{"compound": "orthorhombic HfTa2Si6", "space_group": "C222, #21", "system": "(001)-oriented surface, 19.9 Å thick film", "method": "DFT-r2SCAN", "specific surface energy [J m-2]": 2.5}
{"compound": "corundum-type indium oxide", "space_group": "R-3c, #167", "system": "(0001)-oriented surface, 4.9 Å thick film", "method": "CHGNet 0.3.0 (machine-learned potential)", "specific surface energy [J m-2]": 0.8}
{"compound": "trigonal HfZr2N3", "space_group": "P-3m1, #164", "system": "(10-10)-oriented surface, 11.1 Å thick film", "method": "DFT-PBEsol", "specific surface energy [J m-2]": 2.8}
{"compound": "tetragonal YAg2", "space_group": "I4/mmm, #139", "system": "(100)-oriented surface, 9.1 Å thick film", "method": "DFT (LDA)", "specific surface energy [J m-2]": 1.6}
{"compound": "GeSiO4", "space_group": "C2221", "system": "(110) surface, 15.2 Å film", "method": "optB88-vdW", "remark": "doubtful: it includes the strain energy of another functional's geometry", "specific surface energy [J m-2]": 1.1}
{"compound": "rock salt titanium carbide", "system": "(110)-oriented surface, 7.6 Å thick film", "method": "MEAM (force field)", "specific surface energy [J m-2]": 3.9, "experiment": "TiC (Fm-3m): mean surface energy = 1.19 J/m² (polycrystal)"}
{"compound": "rhombohedral CsLuS2", "space_group": "R-3m, #166", "system": "(11-20)-oriented surface, 8.1 Å thick film", "method": "DFT-PBEsol", "remark": "doubtful: it includes the strain energy of another functional's geometry", "specific surface energy [J m-2]": 0.6}
{"compound": "Cu4Zn", "space_group": "I4/m", "system": "(110) surface, 8.2 Å film", "method": "RPBE", "remark": "doubtful: it includes the strain energy of another functional's geometry", "specific surface energy [J m-2]": 1.3}
{"compound": "hexagonal ThCd3", "space_group": "P63/mmc, #194", "system": "(0001)-oriented surface, 9.8 Å thick film", "method": "PET-MAD-S 1.6 (machine-learned potential)", "specific surface energy [J m-2]": 1.1}
{"compound": "Cd2ZnS2Se", "space_group": "I-4m2", "system": "(100) surface, 4.1 Å film", "method": "TPSS", "remark": "doubtful: it includes the strain energy of another functional's geometry", "specific surface energy [J m-2]": 0.2}
{"compound": "trigonal tellurium", "space_group": "P3121, #152", "system": "(0001)-oriented surface, 6.0 Å thick film", "method": "PBEsol+D3", "remark": "doubtful: it includes the strain energy of another functional's geometry", "specific surface energy [J m-2]": 0.4}
{"compound": "α-Al2O3", "space_group": "R-3c", "system": "(0001) surface, 4.4 Å film", "method": "DFT-PBEsol", "remark": "doubtful: it includes the strain energy of another functional's geometry", "specific surface energy [J m-2]": 1.9, "experiment": "Al2O3 (R-3c): mean surface energy = 1 J/m² (from equilibrium with liquid nickel, sessile drop)"}
{"compound": "rutile tungsten dioxide", "system": "(001)-oriented surface, 6.8 Å thick film", "method": "DFT-PBE", "specific surface energy [J m-2]": 1.5}
{"compound": "monoclinic ordered Zr0.25Ti0.75N", "space_group": "C2/m, #12", "system": "(010)-oriented surface, 6.1 Å thick film", "method": "DFT-PBEsol", "specific surface energy [J m-2]": 2.9}
{"compound": "beta-Bi2Pd", "system": "(100)-oriented surface, 8.4 Å thick film", "method": "DFT-r2SCAN", "remark": "doubtful: it includes the strain energy of another functional's geometry", "specific surface energy [J m-2]": 0.5}
{"compound": "monoclinic Nb5Se2S2", "space_group": "C2/m, #12", "system": "(001)-oriented surface, 13.8 Å thick film", "method": "WC", "remark": "doubtful: it includes the strain energy of another functional's geometry", "specific surface energy [J m-2]": 0.9}
{"compound": "Pt2Mo-type VNi2", "space_group": "Immm, #71", "system": "(001)-oriented surface, 11.3 Å thick film", "method": "DFT-r2SCAN", "remark": "doubtful: it includes the strain energy of another functional's geometry", "specific surface energy [J m-2]": 3.0}
{"compound": "WMoSi4", "space_group": "C2/m", "system": "(100) surface, 15.6 Å film", "method": "DFT-PBE", "remark": "doubtful: it includes the strain energy of another functional's geometry", "specific surface energy [J m-2]": 2.5}
{"compound": "monoclinic W2Mo5", "space_group": "C2/m, #12", "system": "(001)-oriented surface, 15.7 Å thick film", "method": "r²SCAN+SOC", "remark": "doubtful: it includes the strain energy of another functional's geometry", "specific surface energy [J m-2]": 3.4}
{"compound": "ThNiIn", "space_group": "P-62m", "system": "(10-10) surface, 12.5 Å film", "method": "r²SCAN+rVV10", "remark": "doubtful: it includes the strain energy of another functional's geometry", "specific surface energy [J m-2]": 1.7}
{"compound": "tetragonal KZnBi", "space_group": "P4/nmm, #129", "system": "(100)-oriented surface, 7.1 Å thick film", "method": "rSCAN", "remark": "doubtful: it includes the strain energy of another functional's geometry", "specific surface energy [J m-2]": 0.3}
{"compound": "monoclinic scandium aluminate", "space_group": "C2/m, #12", "system": "(001)-oriented surface, 12.8 Å thick film", "method": "SevenNet-l3i5 (machine-learned potential)", "specific surface energy [J m-2]": 1.0}
{"compound": "tetragonal Ru2PtCoAl2", "space_group": "P4mm, #99", "system": "(110)-oriented surface, 8.2 Å thick film", "method": "DFT-PBE", "specific surface energy [J m-2]": 1.9}
{"compound": "orthorhombic Nb2VSi6", "space_group": "C222, #21", "system": "(001)-oriented surface, 6.5 Å thick film", "method": "DFT-PBEsol", "specific surface energy [J m-2]": 2.4}